Calculated properties

- InGaZnO₄ (amorphous, low density, 5.53 g/cm³), O atom (bonded to 1 In and 3 Zn; 3.86 Å from the defect) at an O vacancy holding one H (charge +1; as H on metal; the missing O was bonded to 1 Ga and 3 Zn; nearest metals Ga at 1.9 Å, Zn at 2.1 Å, Zn at 2.7 Å, Zn at 3.3 Å and Zn at 3.4 Å): DFT-r2SCAN (remark: such values missed their lab check; a learned potential made the glass; the sign means little, as η is near 1) quadrupole coupling C_Q of ¹⁷O -3.19 MHz, field-gradient asymmetry η 0.97